1. ZrFeP (No. 189): r²SCAN compression modulus 170 GPa
2. AlBH₄ (No. 216): r2SCAN+rVV10 volume 11.1 A^3/atom
3. Ti₃HBr₅ (No. 8): rev-vdW-DF2 formation energy from the elements -0.95 eV atom⁻¹
4. ScTa₄₀Sb₈Se₈ (No. 123): r²SCAN formation energy from the elements -0.30 eV atom⁻¹
5. Zr₃Sn₂C₂ (No. 166): r²SCAN signed distance to the hull of all other phases (positive above) 77 meV per atom
6. Rh12Pt2As7 (R-3), (0001) surface: r²SCAN WF 4.73 eV
7. MnNi₂InN (No. 164): r²SCAN formation energy from the elements -0.21 eV atom⁻¹
8. W₃SeF₁₆ (No. 1), Vac_{W}⁰, W-rich: r2SCAN+rVV10 formation enthalpy 4.70 eV